According to DFT-r2SCAN, the Pd-Pt-Zn compound PdPt<sub>2</sub>Zn<sub>4</sub> (space group No. 139) (remark: elastically unstable) has a density of 11.6 g/cm³.

At the DFT-r2SCAN level, the barium osmium nitride Ba<sub>3</sub>OsN<sub>3</sub> (space group No. 176) shows a mean electron mass of 1.50 electron masses.

According to r2SCAN+rVV10, ordered Hf<sub>0.5</sub>Zr<sub>0.5</sub>Se<sub>2</sub> (space group No. 12) has an elastic constant (C44) of 45.8 GPa, an elastic constant (C55) of 7.8 GPa, an elastic constant (C66) of 5.1 GPa, an elastic constant (C15) of 2.4 GPa, an elastic constant (C25) of -1.4 GPa and an elastic constant (C35) of -16.9 GPa.

According to DFT-HSE06, Ge1 O5 Sr3 (space group No. 140) has a theoretical band gap of 4.40 eV.

According to DFT-HSE06, C<sub>7</sub>H<sub>7</sub>LaN<sub>2</sub>O<sub>8</sub> (space group No. 2) has a theoretical least direct gap of 4.46 eV and a theoretical band gap with spin-orbit coupling of 4.42 eV.

According to DFT-r2SCAN, the strontium tin sulfide Sr<sub>2</sub>SnS<sub>5</sub> (space group No. 18) has a gap slope with pressure of 28.1 meV/GPa, a theoretical gap slope with log volume of -1.32 eV, a theoretical least direct gap slope with log volume of -1.35 eV and a hydrostatic bulk modulus of 46.8 GPa.

At the DFT-r2SCAN level, Bi2 Ge1 Pd8 (space group No. 12) shows a unscreened plasma energy of free electrons of 3.99 eV, a least unscreened plasma energy over polarisations of 3.37 eV, a plasmonic quality −ε1/ε2 at 633 nm of 0.32, a sunlight absorbed by an opaque piece of 37 %, a daylight through a 10 nm film of 27 % and a width of hyperbolic range of 0.00 eV.

At the r2SCAN+rVV10 level, LaPoI (space group Pmmn) shows an energy of formation of -1.58 eV per atom.